First-principles data

| Crystal | Symmetry | Case | Functional | Remark | Result |
|---|---|---|---|---|---|
| Al3P2As | Pmm2 | - | LDA | doubtful: it includes the strain energy of another functional's geometry | formation energy from the elements -0.56 eV/atom |
| Pd5InP | P4/mmm | - | PBEsol+DMFT | - | highest long-lived on-site d-electron moment in the paramagnetic (PM) phase 0.012 μ_B; maximum instantaneous local moment of a d shell 0.740 μ_B; mass enhancement m*/m 1.033 |
| Zr6GaAl | P-6m2 | - | LAK | - | mean density of states in a window of roughly ±0.2 eV centred on EF 0.744 states/eV per atom |
| BaSrPtGa | R3m | at 2 GPa | HSE06 | without LO-TO splitting | maximum zone-center phonon frequency (no LO-TO splitting) 189 cm⁻¹ |
| Be2ZnCdSe4 | Pm | - | PBEsol | - | frequency of the lowest Γ-point optical mode (negative values denote imaginary frequencies) 48.43 cm⁻¹; ε∞ (isotropic average) 6.873; n∞ (orientational average) 2.622 |
| Ti4Si2CN | P-3m1 | - | PBEsol | - | frequency of the lowest Γ-point optical mode (negative values denote imaginary frequencies) 123.0 cm⁻¹; ab-plane electron-phonon resistivity at 300 K 11.79 μΩ·cm; phonon-limited electrical resistivity ρc at 300 K 26.15 μΩ·cm; λep 0.313; electron MFP at 300 K 8.665 nm |
| Ca2HgF6 | Immm | +2.4% biaxial strain in the (001) plane | HSE06 | - | theoretical smallest direct gap 5.165 eV |
| SrPtZnAl2 | I4mm | - | HSEsol+SOC | - | theoretical band gap 0.00 eV |
| In3B2As5 | R3m | - | LDA | - | theoretical band gap 0.00 eV |
| Sn2HfTe6 | C2/m | - | rVV10 | - | frequency of the lowest Γ-point optical mode (negative values denote imaginary frequencies) 24.85 cm⁻¹ |
| Mg4CuZn | I422 | - | TM | - | theoretical band gap 0.00 eV |
| NbCuNi6 | Cmmm | -1% biaxial strain in the (001) plane | PBEsol | - | mean density of states in a window of roughly ±0.2 eV centred on EF 1.038 states/eV per atom; energy difference ΔE with respect to the unstrained lattice 2.512 meV per atom; average in-plane stress (tensile positive) -3.762 GPa |